Simulation summary

## indium gallium oxide (amorphous, 2 In per 1 Ga), Ga atom (bonded to 4 O at 1.82 to 1.86 Å), quenched sample no. 8, free of defects
DFT-r2SCAN results
remark: such values missed their lab check; a learned potential made the glass
⁷¹Ga NMR quadrupolar coupling parameter C_Q: 16.1 MHz
quadrupolar asymmetry: 0.27

## gallium zinc oxide (amorphous, 1 Ga per 1 Zn), Ga atom (bonded to 4 O; 2.58 Å from the defect) at interstitial H (charge +1; as a hydroxyl; nearest metals Zn at 2.3 Å, Ga at 2.6 Å, Ga at 2.6 Å, Zn at 2.6 Å and Zn at 2.7 Å)
HSE06 on r2SCAN geometries results
remark: such values missed their lab check; a learned potential made the glass
⁷¹Ga NMR quadrupolar coupling parameter C_Q: -14.3 MHz

## In-Ga-Zn oxide (amorphous, 1:4:1 metal atomic ratio), Ga atom (bonded to 4 O at 1.81 to 1.89 Å) (the 4th highest in coupling of 4 such), quenched sample no. 3, free of defects
DFT-r2SCAN results
remark: such values missed their lab check; a learned potential made the glass; the sign means little, as η is near 1
⁷¹Ga NMR quadrupolar coupling parameter C_Q: -16.7 MHz
quadrupolar asymmetry: 0.94

## indium gallium oxide (amorphous, 1 In per 5 Ga), Ga atom (bonded to 4 O at 1.82 to 1.93 Å), quenched sample no. 5, free of defects
HSE06 on r2SCAN geometries results
remark: such values missed their lab check; a learned potential made the glass
⁷¹Ga NMR quadrupolar coupling parameter C_Q: -19.3 MHz

## gallium zinc oxide (amorphous, 5 Ga per 1 Zn), Ga atom (bonded to 5 O; 3.12 Å from the defect) at interstitial H (charge -1; as a hydroxyl; nearest metals Ga at 2.2 Å, Zn at 2.5 Å, Ga at 2.5 Å, Ga at 2.7 Å and Ga at 3.1 Å)
HSE06 on r2SCAN geometries results
remark: such values missed their lab check; a learned potential made the glass; metals trap two of the electrons; includes a lasting rearrangement of the glass
⁷¹Ga NMR quadrupolar coupling parameter C_Q: -18.0 MHz

## amorphous Ga-Zn oxide (Ga:Zn = 2:1), Ga atom (bonded to 4 O; 3.37 Å from the defect) at interstitial H (charge +1; as a hydroxyl; nearest metals Ga at 2.4 Å, Ga at 2.6 Å, Zn at 2.6 Å, Ga at 2.6 Å and Zn at 3.2 Å)
HSE06 on r2SCAN geometries results
remark: such values missed their lab check; a learned potential made the glass
⁷¹Ga NMR quadrupolar coupling parameter C_Q: -19.0 MHz

## amorphous form of Ga2O3, Ga atom (bonded to 5 O at 1.84 to 2.25 Å), quenched sample no. 5, free of defects
DFT-r2SCAN results
remark: such values missed their lab check; a learned potential made the glass
⁷¹Ga NMR quadrupolar coupling parameter C_Q: -21.5 MHz
quadrupolar asymmetry: 0.45

## In-Ga-Zn oxide (amorphous, 2:3:1 metal atomic ratio), Ga atom (bonded to 4 O at 1.80 to 1.91 Å) (the lower in coupling of 2 such), quenched sample no. 4, free of defects
DFT-r2SCAN results
remark: such values missed their lab check; a learned potential made the glass
⁷¹Ga NMR quadrupolar coupling parameter C_Q: -16.6 MHz
quadrupolar asymmetry: 0.81

## amorphous In-Ga oxide (In:Ga = 1:1), Ga atom (bonded to 4 O; 3.72 Å from the defect) at an O vacancy holding one H (charge +1; as H on metal; the missing O was bonded to 1 In and 2 Ga; nearest metals Ga at 1.9 Å, Ga at 1.9 Å, In at 2.4 Å, In at 3.4 Å and Ga at 3.5 Å)
DFT-r2SCAN results
remark: such values missed their lab check; a learned potential made the glass
⁷¹Ga NMR quadrupolar coupling parameter C_Q: 6.9 MHz
quadrupolar asymmetry: 0.87

## indium gallium oxide (amorphous, 1 In per 2 Ga), Ga atom (bonded to 4 O at 1.80 to 2.00 Å), quenched sample no. 8, free of defects
HSE06 on r2SCAN geometries results
remark: such values missed their lab check; a learned potential made the glass
⁷¹Ga NMR quadrupolar coupling parameter C_Q: 23.1 MHz

## In-Ga-Zn oxide (amorphous, 1:2:1 metal atomic ratio), Ga atom (bonded to 5 O; 3.89 Å from the defect) at interstitial H (charge +1; as a hydroxyl; nearest metals Ga at 2.5 Å, In at 2.7 Å, In at 3.0 Å, Zn at 3.0 Å and Ga at 3.1 Å)
DFT-r2SCAN results
remark: such values missed their lab check; a learned potential made the glass
⁷¹Ga NMR quadrupolar coupling parameter C_Q: 14.3 MHz
quadrupolar asymmetry: 0.17

## low-density non-crystalline InGaZnO4 (mass density 4.75 g/cm³), Ga atom (bonded to 4 O; 3.93 Å from the defect) at an O vacancy (charge 0; the missing O was bonded to 2 In and 1 Ga; nearest metals Ga at 1.4 Å, In at 2.0 Å, In at 2.0 Å, Ga at 3.1 Å and Zn at 3.1 Å)
HSE06 on r2SCAN geometries results
remark: such values missed their lab check; a learned potential made the glass
⁷¹Ga NMR quadrupolar coupling parameter C_Q: 13.3 MHz